First-principles data

Calculations on AlMgPt6 in Fm-3m with EAM (force field) (remark: doubtful) yield an excess enthalpy over a mechanical mixture of I4/mcm Pt3Al and I4/mcm Pt3Mg of -9.418 meV atom⁻¹.